Computed values

harmonic transition-state theory on RPBE//rev-vdW-DF2 run on BCl3(ads) → BCl2(ads) + Cl(ads) on the Mo(111) surface finished: log10 of the forward rate constant in s⁻¹ (200 °C) = 12.5, log10 of the forward rate constant in s⁻¹ (300 °C) = 12.6, log10 of the forward rate constant in s⁻¹ (400 °C) = 12.6, log10 of the backward rate constant in s⁻¹ (300 °C, per site at unit coverages) = 7.8, log10 of the reaction probability per collision from the gas (300 °C) = 0.0
r2SCAN on HSE06 geometries run on 3C-SiC (F-43m), O on C's site next to a vacancy of Si, 3C polytype, charge 0, spin 1, about C3v symmetry, nucleus: Si with 4 C at 1.88 to 1.89 Å, 4.65 Å from the atom with the most spin, mean of 3 alike (remark: the isotropic part lacks core polarization) finished: isotropic ²⁹Si hyperfine coupling a = -1.65 MHz, axial ²⁹Si hyperfine coupling b (A∥ = a + 2b) = -0.36 MHz
harmonic transition-state theory on optB88-vdW//rev-vdW-DF2 run on the reaction Ru(hfac)* → Ru(CF3C(O)CC(CF3)O)* + H* on Ru(0001), hfac: hexafluoroacetylacetonate (remark: the same calculation in rev-vdW-DF2 missed its lab check on barriers) finished: log10 of the forward rate constant in s⁻¹ (200 °C) = 9.6, log10 of the forward rate constant in s⁻¹ (300 °C) = 10.2, log10 of the forward rate constant in s⁻¹ (400 °C) = 10.7, log10 of the backward rate constant in s⁻¹ (300 °C, per site at unit coverages) = 7.7
transition-state theory on rev-vdW-DF2//r2SCAN+rVV10 run on Si(100)-(2×1) with two Cl per dimer, one on each dimer atom, reaction Cl* + Ge2H6 → H* + GeH2(GeH3)Cl, surface cell area 1.18 nm², p = 10 Pa (remark: this method missed its lab check on sticking probabilities) finished: Arrhenius activation energy of the reaction from the adsorbed state (250 °C) = 1.39 eV, log10 of the rate constant of the reaction from the adsorbed state in s⁻¹ (250 °C) = -2.0, log10 of the reverse rate constant in s⁻¹ (250 °C) = 2.8, log10 of the reaction probability per collision (250 °C) = -16.2
DFT (r2SCAN) run on amorphous oxide with a metal composition of In:Ga:Zn = 2:2:1, Zn atom (bonded to 5 O at 1.94 to 2.08 Å), pristine, quenched model 7 (remark: such values missed their lab check; a learned potential made the glass) finished: quadrupole coupling C_Q of ⁶⁷Zn = 19.8 MHz, field-gradient asymmetry η = 0.58
HSE06-D3//r2SCAN+rVV10 run on AlMe3 adsorbed on fluorinated monoclinic HfO2(-111), with 18.3 F per nm², coverage 0.76 per nm², intact (remark: not checked against measurements; partly dissociated, with a bond stretched by over 18%; counts from the monomer, though the vapour can be largely dimers; the surface is metastable, as it has a lower form; at best metastable, as a reacted form is lower in r2SCAN+rVV10; a bond of the surface opens) finished: adsorption energy (negative if bound) = -1.03 eV
rev-vdW-DF2//r2SCAN+rVV10 run on methylated amorphous SiO2 (a model of SiOCH), with 2.8 Si-CH3 and 1.4 OH per nm², inhibitor layer of benzotriazole (bound by benzotriazole + OH* → C6H4N3* + H2O), 1.45 nm² cell (remark: r2SCAN+rVV10 missed its lab check on layers' densities and losses; another form might fill its gaps; one patch of a glass that a learned potential made; the full layer is unfavourable at 200 °C and 100 Pa; the slab may have a lower form; this layer may not form) finished: reaction energy per added molecule (from 0 to 0.7 per nm²) = 0.31 eV, reaction energy per added molecule (from 0.7 to 1.4 per nm²) = 1.55 eV
LAK on r2SCAN geometries run on amorphous oxide with a metal composition of In:Ga:Zn = 2:1:1, In atom (bonded to 5 O at 2.02 to 2.52 Å), pristine, quenched model 2 (remark: such values missed their lab check, which had only other elements; a learned potential made the glass) finished: quadrupole coupling C_Q of ¹¹⁵In = -226 MHz
transition-state theory on r2SCAN+rVV10 (no better than guessing on published processes) run on clean Mo(110) vs. amorphous SiO2 with 4.1 OH/nm², initial uptake of MoCl5 with no inhibitor, precursor pressure at the surface 10 Pa (remark: this method missed its lab check on sticking probabilities; first steps on ideal surfaces, not a film's selectivity; one patch of a glass that a learned potential made; the slab has a lower form; this approach missed its lab check on selectivity; uptake on Mo(110) may be too high; uptake on SiO2 may be too low) finished: log10 of the uptake rate on Mo(110) over that on SiO2 (250 °C) = 1.0, log10 of the uptake rate on Mo(110) over that on SiO2 (400 °C) = 1.8, log10 of the uptake rate on Mo(110) over that on SiO2 (550 °C) = 2.2
ωB97M-V/C-PCM//B3LYP-D4 run on the aqueous cleavage of the Ge-H bond of GeH(GeH3)2-H (a cluster model of germanium) by NH3, 3 further explicit waters, etchant at 1 mol/L, direct path with no adduct (remark: this method missed its lab check) finished: Gibbs energy of the reactant complex relative to the separated reactants (25 °C) = 41.5 kJ/mol, Gibbs energy of the intermediate relative to the separated reactants (with the bond broken and a new group on the center, 25 °C) = 188.4 kJ/mol, Gibbs energy of the second transition state relative to the separated reactants (2 H transfers, 25 °C) = 192.3 kJ/mol, Gibbs energy of the product complex relative to the separated reactants (25 °C) = 62.4 kJ/mol
a collision-limit estimate on ωB97M(2)//PBE0-D3(BJ) run on gas-phase reaction NbO(NMe2)3 → NbO(NMe2)2 + NMe2 (remark: not checked against measurements) finished: log10 of an upper bound on the high-pressure rate constant in s⁻¹ (200 °C) = -19.0, log10 of an upper bound on the high-pressure rate constant in s⁻¹ (300 °C) = -12.3, log10 of an upper bound on the high-pressure rate constant in s⁻¹ (400 °C) = -7.5
optB88-vdW//rev-vdW-DF2 run on CH2NCH* + O* -> CH2NC* + OH* on Cu (111) (remark: not checked against measurements) finished: reaction energy (each species adsorbed separately) = -0.48 eV
LAK run on L12 ScPd3 (Pm-3m) (remark: not checked against measurements) finished: ballistic conductance per area (across the (001) plane) = 0.514 ×10¹⁵ S/m², ballistic conductance per area (across the (110) plane) = 0.552 ×10¹⁵ S/m², ballistic conductance per area (across the (111) plane) = 0.583 ×10¹⁵ S/m², ballistic conductance per area (mean over all planes) = 0.553 ×10¹⁵ S/m²
scalar-relativistic r2SCAN run on pair of neutral Na and Zn atoms in vacuum, lowest state found, repulsive part of V(R), classical collision of moving Na with stationary Zn, lab-frame projectile energy (remark: not checked against measurements) finished: nuclear stopping cross section (at 135 eV) = 145 eV Å², nuclear stopping cross section (at 405 eV) = 256 eV Å², nuclear stopping cross section (at 1352 eV) = 402 eV Å², nuclear stopping cross section (at 4055 eV) = 552 eV Å²
DFT (LDA) run on Ba-doped, O-deficient tetragonal HfO2 (P42/nmc) with Ba on 3.12% of cation sites and compensating vacancies on 1.56% of O sites, zero stress, one Hf31BaO63 special quasirandom structure (SQS) (remark: not checked against measurements; the tetragonal cell is distorted, and is tetragonal only on average) finished: computed band gap (counting any defect levels) = 4.26 eV
RPBE//rev-vdW-DF2 run on HCHO(ads) → CH2(ads) + O(ads) on the Pt(111) surface (remark: not checked against measurements) finished: reaction energy (each species adsorbed separately) = 0.25 eV